DFT results

At the DD-PBE0 on HSE06 geometries level, the Ba–W complex (BaHf–WHf) in baddeleyite-type hafnium oxide (charge -2, spin 1, about C1 symmetry, nucleus: Hf with 7 O at 1.93 to 2.48 Å, 3.53 Å from the atom with the most spin) shows a local spin population from Voronoi analysis of 0.018 electrons.
According to r2SCAN on HSE06 geometries, the Mg–Mg complex (MgB–MgB) in c-boron nitride (charge 0, spin 1, about C2v symmetry, nucleus: N with 2 B at 1.46 to 1.47 Å and 2 Mg at 1.86 Å, with the most spin) (remark: probably depends on the cell's size) has a local spin population from Voronoi analysis of 0.456 electrons.
At the PBEsol on HSE06 geometries level, the Al–La complex (AlZr–LaHf) in ordered Hf0.5Zr0.5O2 (Pc, #7) (polar orthorhombic phase, Hf and Zr in alternate (001) planes, charge -1, spin 1/2, about C1 symmetry, nucleus: La with 8 O at 2.32 to 2.77 Å, part of the defect, 2.49 Å from the atom with the most spin) (remark: this charge is never the stable one) shows a local spin population from Voronoi analysis of 0.015 electrons.
At the DD-PBE0 on HSE06 geometries level, Al on Si's site next to Sn on Si's site in α-quartz SiO2 (P3221) (charge 0, spin 1/2, about C1 symmetry, nucleus: Si with 4 O at 1.60 to 1.62 Å, 4.62 Å from the atom with the most spin) (remark: HSE06, which gave the structure, may spread the hole too far) shows a local spin population from Voronoi analysis of 0.000 electrons.
According to r2SCAN on HSE06 geometries, the Al–N complex (AlGe–NGe) in germanium (Ge) (at the measured lattice, charge -1, spin 1/2, about Cs symmetry, nucleus: Ge with 3 Ge at 2.45 to 2.46 Å, with the most spin) (remark: this charge is never the stable one) has a local spin population from Voronoi analysis of 0.400 electrons.
According to r2SCAN on HSE06 geometries, Au on a lattice site (AuC) in diamond (carbon) (charge -2, spin 1/2, about Cs symmetry, nucleus: C with 4 C at 1.52 to 1.55 Å, 2.32 Å from the atom with the most spin, mean of 2 alike) has a local spin population from Voronoi analysis of 0.026 electrons.
At the r2SCAN on HSE06 geometries level, the Cl–N complex (ClO–NO) in monoclinic zirconia (P21/c, #14) (charge -1, spin 1/2, on the O site with 4 Zr at a mean 2.21 Å and the O site with 3 Zr at a mean 2.09 Å, about C1 symmetry, nucleus: Zr with 7 O at 2.04 to 2.31 Å, 3.27 Å from the atom with the most spin) shows a local spin population from Voronoi analysis of 0.022 electrons.
According to DFT-HSE06, Si-site S (SSi) in zinc-blende Si0.5Ge0.5 (an ordered alloy, charge +1, spin 1/2, about Td symmetry, nucleus: Ge with 4 Si at 2.40 Å, 6.69 Å from the atom with the most spin, mean of 12 alike) has a local spin population from Voronoi analysis of 0.001 electrons and a site-projected net spin of s character (PAW sphere) of 0.001 electrons.
At the PBEsol on HSE06 geometries level, Ga on As's site next to Si on As's site in zinc-blende GaAs (F-43m) (charge 0, spin 1/2, about C1 symmetry, nucleus: Ga with 1 Ga at 2.39 Å and 3 As at 2.43 to 2.49 Å, 2.39 Å from the atom with the most spin) (remark: sensitive to the k-mesh) shows a local spin population from Voronoi analysis of 0.003 electrons.
According to DD-PBE0 on HSE06 geometries, Si-site Mn (MnSi) in 3C-silicon carbide (3C polytype, charge +1, spin 1, about Td symmetry, nucleus: Si with 4 C at 1.88 to 1.91 Å, 3.1 Å from the atom with the most spin, mean of 12 alike) (remark: may be spin-contaminated) has a local spin population from Voronoi analysis of 0.010 electrons.
According to DD-PBE0 on HSE06 geometries, Sn-site Sc (ScSn) in tetragonal rutile tin dioxide (charge 0, spin 1/2, about Cs symmetry, nucleus: Sn with 6 O at 2.05 to 2.07 Å, 4.84 Å from the atom with the most spin, mean of 2 alike) has a local spin population from Voronoi analysis of 0.000 electrons.
According to DD-PBE0 on HSE06 geometries, Ag on a lattice site (AgSi) in silicon (Si) (charge +1, spin 1, about Cs symmetry, nucleus: Ag with 4 Si at 2.47 to 2.54 Å, part of the defect, 2.49 Å from the atom with the most spin) (remark: the ground state is unsure) has a local spin population from Voronoi analysis of 0.285 electrons.
At the r2SCAN on HSE06 geometries level, P-site Ge (GeP) in gallium phosphide (GaP) (charge 0, spin 1/2, about C1 symmetry, nucleus: Ge with 4 Ga at 2.38 to 2.52 Å, part of the defect and with the most spin) (remark: sensitive to the k-mesh) shows a local spin population from Voronoi analysis of 0.215 electrons.
At the r2SCAN on HSE06 geometries level, the Mg–Si complex (MgAl–SiAl) in theta-alumina (charge -1, spin 1/2, on the Al site with 4 O at a mean 1.77 Å and the Al site with 6 O at a mean 1.93 Å, about C1 symmetry, nucleus: Si with 4 O at 1.68 to 1.77 Å, part of the defect and with the most spin) (remark: this charge is never the stable one) shows a local spin population from Voronoi analysis of 0.376 electrons.
At the DFT-HSE06 level, the P–vacancy complex (PSi–VO) in zirconium silicate (ZrSiO4) (I41/amd, #141) (charge 0, spin 1/2, about Cs symmetry, nucleus: Zr with 7 O at 2.15 to 2.29 Å, with the most spin) shows a local spin population from Voronoi analysis of 0.483 electrons, a site-projected net spin of s character (PAW sphere) of 0.048 electrons, a spin-up minus spin-down p occupation in the atom's PAW sphere of 0.002 electrons, a d contribution to the site's PAW-sphere spin magnetisation of 0.341 electrons and a f component of the site's PAW-sphere spin magnetisation of 0.001 electrons.
According to r2SCAN on HSE06 geometries, Si-site Re (ReSi) in beta-silicon nitride (P63/m, #176) (charge +2, spin 1/2, about Cs symmetry, nucleus: Si with 4 N at 1.70 to 1.80 Å, 3.09 Å from the atom with the most spin, mean of 2 alike) has a local spin population from Voronoi analysis of 0.010 electrons.